DFT results

Compound	Space group	System	experiment	Theory	Remark	Result
Zr3Si2	P4/mbm	same cell size and shape as La3Si2	-	DFT (r2SCAN)	-	mean distance to the closest neighbouring atom 2.959 angstrom; average distance from the Zr site to its first coordination shell 3.215 angstrom
GaAlBP3	C2221	-	-	PBE0@PBE	-	calculated Eg (direct) 2.749 eV
Cs4BiTaCl12	P-3m1	-	-	DFT-PBEsol	-	volume per atom 32.7 Å³ per atom
ordered Mg2Sn0.5Si0.5O4	P2/m	at 6 GPa	-	DFT-PBE	-	volume per atom 9.8 Å³ per atom
monoclinic GaAlO3	C2/m	+1.5% biaxial strain in the (001) plane	-	DFT-PBEsol	-	maximum distance from Ga to its first-shell neighbors 2.086 angstrom
In2GaP3	Imm2	-	-	PET-OMAD-S+D3(BJ) (machine-learned potential)	without LO-TO splitting	ω_max(Γ) 371 cm^-1
InGa3N2AsP	Cm	-	-	DFT-PBE	-	a-axis lattice constant 11.97 angstrom; unit cell dimension b 3.705 angstrom; c 6.415 angstrom; ρ_calc 5.423 g/cm^3; mean distance to the closest neighbouring atom 2.121 angstrom; β (conventional cell) 99.79 °
HfSeTe	-	nanosheet, biaxially strained in plane by +3%	-	DFT-PBEsol	doubtful	E_vac − E_CBM 4.75 eV
Mn2Ni	I4/mmm	-	-	DFT-PBE	not the ground state	volume per atom 10.9 Å³ per atom
hexagonal WSi2	P6222	-	WSi2 (hexagonal, P6222): band gap = 0.4 eV (film, resistivity vs temperature)	hybrid DFT (HSE06)	-	calculated band gap 0.46 eV
ordered GaP0.875Sb0.125	Cm	uniaxial [010] strain of +4.5%	-	HSE06@PBE	-	calculated band gap 0.87 eV
Hf2CTe2	I4/mmm	-	-	DFT-PBE	-	calculated band gap 0.00 eV